r2SCAN molecular dynamics run on initially bare Mo(110), then modified (added Br: 4.8 per nm²), recoil ejection of MoBr from the surface, kick along the outward normal to the group MoBr as a whole with ligands that it shared with its neighbours, which has 10 Mo-Mo and 2 Br-Mo bonds to the surface and whose Mo lies 2.13 Å below the highest atom, 0.84 nm² cell at 0 K, one trajectory after a recoil of 9.63 eV finished: outward z-displacement of MoBr at time 171.67 fs = 3.52 Å, outward z-displacement of MoBr at time 231.67 fs = 4.03 Å, outward z-displacement of MoBr at time 327.67 fs = 4.52 Å